Calculated properties

According to r2SCAN, monoclinic K₃YBi₂Te₆ (space group C2/m, No. 12) has a r²SCAN bandgap excluding SOC of 2.07 eV.
At the r2SCAN level, tetragonal FeZn (space group P4/mmm, No. 123) shows a local magnetic moment on Fe of 2.73 μB and a local magnetic moment on Zn of -0.08 μB.
At the r²SCAN+rVV10 level, orthorhombic Sr₂YInTe₅ (space group Cmc2₁, No. 36) shows a hole effective mass along [010] of 0.76 m0, a hole effective mass along [100] of 1.1 m0 and a hole mass parallel to the c-axis of 2.3 m0.
According to r²SCAN+rVV10, orthorhombic LiTl₂CdBr₅ (space group Cmc2₁, No. 36) has a Tl 6s orbital occupancy per atom of 2.0, a thallium 6s band centre (filled states only, valence band top at zero) of -3.63 eV, a Tl 6p orbital occupancy per atom of 0.8, a Cd 4d orbital occupancy per atom of 10, a cadmium 4d band centre (filled states only, valence band top at zero) of -7.95 eV and a Br 4p orbital occupancy per atom of 5.5.